With DFT-r2SCAN, we obtain for Rh on the Ga site (RhGa) in gallium antimonide-I (1 out of 16) a ΔE_sub of 1.31 eV. With DFT-HSE06, we obtain for Pb on the vanadium site (Pb_V) in MgV₂O₄ in I4₁/amd, No. 141 (1 out of 8) (remark: doubtful: it includes the strain energy of another functional's geometry) a ΔE_sub of 7.15 eV. Calculations on Zr on the La site (ZrLa) in La₂RuNi₃ in R3̄m, No. 166 (1 out of 8) with r²SCAN+SOC yield a ΔE_sub of -0.12 eV. Calculations on Fe on the Co site (FeCo) (site 2 of 3) in Sr₂RuCo₃Ge₄ in C222, No. 21 (1 out of 9) with r²SCAN+rVV10 (remark: doubtful: it includes the strain energy of another functional's geometry) yield a ΔE_sub of 0.64 eV. Calculations on Cu on the Zn site (CuZn) in Y₃ZnN in Pnma, No. 62 (1 out of 8) with DFT-PBEsol yield a ΔE_sub of 0.53 eV. Calculations on Ge substituting for Si (8-fold site) in ScRh3Si7 in R-3c (1 in 28) with PET-OMat-S (machine-learned potential) yield a ΔE_sub of 0.40 eV. With DFT-r2SCAN, we obtain for Al on the Mg site (AlMg) in D019 Mg₃Y (1 out of 18) a ΔE_sub of -0.50 eV. Calculations on Se on the S site (SeS) (site 2 of 3) in Cd₃Zn₄S₃Te₄ in R3m, No. 160 (1 out of 9) with r²SCAN+D3(BJ)-ATM (remark: doubtful: it includes the strain energy of another functional's geometry) yield a ΔE_sub of 0.19 eV. With DFT-HSE06, we obtain for As on the Te site (AsTe) (site 2 of 2) in Ba₄SeTe₃ in Pmmm, No. 47 (1 out of 12) a ΔE_sub of 2.52 eV. With DFT-r2SCAN, we obtain for Cd substituting for Al in ZrIrNiAl in F-43m (1 in 8) a ΔE_sub of 1.41 eV. With DFT-PBEsol, we obtain for O substituting for Al in RuAl2 in Fddd (1 in 16) a ΔE_sub of 1.75 eV. Calculations on Li on the Au site (LiAu) in Ta₂AuAl in Immm, No. 71 (1 out of 9) with DFT-PBEsol yield a ΔE_sub of 1.79 eV. With r²SCAN+rVV10, we obtain for Nb on the W site (Nb_W) in WMo₂VTe₈ in P6̄m2, No. 187 (1 out of 4) a ΔE_sub of -1.29 eV. With DFT-PBEsol, we obtain for As substituting for Se in Li3TaSSe3 in R3m (1 in 12) a ΔE_sub of 2.75 eV. Calculations on Br on the N site (BrN) in molybdenum mononitride in P3m1, No. 156 (1 out of 18) with DFT (LDA) (remark: doubtful: it includes the strain energy of another functional's geometry) yield a ΔE_sub of 6.90 eV. Calculations on Li on the Mg site (LiMg) in MgHfZn₂ in Fm3̄m, No. 225 (1 out of 8) with DFT-HSE06 yield a ΔE_sub of -0.13 eV. With DFT-PBEsol, we obtain for Au on the Ru site (AuRu) in Ru₂B₃ in P6₃/mmc, No. 194 (1 out of 16) a ΔE_sub of 3.93 eV. Calculations on Co substituting for Al in PdAl in P213 (1 in 16) with DFT-r2SCAN yield a ΔE_sub of 2.33 eV. With MACE-MPA-0 (machine-learned potential), we obtain for Ag on the Fe site (AgFe) in L12 Fe₃Ga in Pm3̄m, No. 221 (1 out of 24) a ΔE_sub of 1.12 eV. With DFT (LDA), we obtain for Li on the Al site (LiAl) in B3 aluminum arsenide (1 out of 16) (remark: doubtful: it includes the strain energy of another functional's geometry) a ΔE_sub of 1.99 eV. Calculations on Si on the Sb site (SiSb) (next to 3 Al and 1 Ga) in Ga₃Al₅As₆Sb₂ in Cm, No. 8 (1 out of 6) with GAM (remark: doubtful: it includes the strain energy of another functional's geometry) yield a ΔE_sub of 0.57 eV. Calculations on Cd on the Ag site (CdAg) in Zr₂AgIn in P4/mmm, No. 123 (1 out of 8) with PET-OMAD-S (machine-learned potential) yield a ΔE_sub of -0.16 eV. Calculations on vanadium on the Nb site in Nb₂MoNi in P4/mmm, No. 123 (1 out of 16) with SevenNet-l3i5 (machine-learned potential) (remark: doubtful: the result may have an error that comes from the set-up or the analysis) yield a ΔE_sub of -0.22 eV. Calculations on Br on the Se site (BrSe) (site 2 of 3) in Ga₈TeSe₃S₄ in P1, No. 1 (1 out of 6) with rVV10 yield a ΔE_sub of 0.68 eV. With PET-OMAD-S (machine-learned potential), we obtain for Ta on the Ti site (TaTi) (14-fold site) in Ti₆Ga₂C in P6̄2m, No. 189 (1 out of 18) a ΔE_sub of 0.19 eV. Calculations on N on the O site (NO) (site 3 of 4) in strontium tetraborate in Pmn2₁, No. 31 (1 out of 28) with DFT-r2SCAN (remark: doubtful: the cell isn't fully relaxed) yield a ΔE_sub of 5.16 eV. Calculations on Cs on the Ba site (CsBa) in BaCa₂Mg in C2/m, No. 12 (1 out of 8) with DFT-HSE06 yield a ΔE_sub of 1.26 eV. Calculations on Te substituting for Se (next to 1 Hf and 2 Ta) in TiHf2TaSe8 in C2/m (1 in 24) with TM (remark: doubtful: it includes the strain energy of another functional's geometry) yield a ΔE_sub of 0.75 eV. Calculations on Cl substituting for O in Y3O in R-3c (1 in 8) with BEEF-vdW yield a ΔE_sub of 3.25 eV. With mBEEF, we obtain for Sn on the Mn site (SnMn) in Li₂MnBr₅ in Cm, No. 8 (1 out of 4) (remark: doubtful: it includes the strain energy of another functional's geometry) a ΔE_sub of 0.91 eV. With DFT-HSE06, we obtain for Sr on the Ba site (SrBa) in BaPd₅ in P6/mmm, No. 191 (1 out of 6) a ΔE_sub of 0.00 eV. With DFT (LDA), we obtain for Cd on the Ga site (CdGa) (site 2 of 3) in InGaN₂ in Pm, No. 6 (1 out of 6) (remark: doubtful: it includes the strain energy of another functional's geometry) a ΔE_sub of 3.31 eV.